DFT results

decomposition of surface-bound MoOCl4 to surface-bound MoOCl3 and Cl on Mo(110) with 3.6 coadsorbed C2H5 per nm², surface cell area 1.12 nm² / optB88-vdW//rev-vdW-DF2 (remark: the same calculation in rev-vdW-DF2 missed its lab check on clean surfaces' barriers; the layer rearranges into a higher form than its reference, and a lower one may exist) / transition-state energy referenced to the vapour-phase reactant: -5.66 eV
reaction Ru(EtCp)(dmpd)* → Ru(CH3C(CH)CHC(CH2)CH3)(EtCp)* + H* on Ru(0001) precovered with 0.6 dmpd per nm², 1.59 nm² cell, dmpd: 2,4-dimethylpentadienyl / rev-vdW-DF2 (remark: this method missed its lab check on clean surfaces' barriers; any barrier to entering the layer is left out) / transition-state energy referenced to the vapour-phase reactant: -0.78 eV